First-principles data

Within r²SCAN on an unrelaxed geometry taken from a crystal, gaseous Cu(C5H2F7N2)2 (C5H2F7N2 has SMILES N=C(C(F)=C([NH-])C(F)(F)F)C(F)(F)F) (from the crystal with space group P42/n, 4 formula units per primitive cell) is found to have a S = 3/2 state energy relative to S = 1/2 of 188 kJ/mol.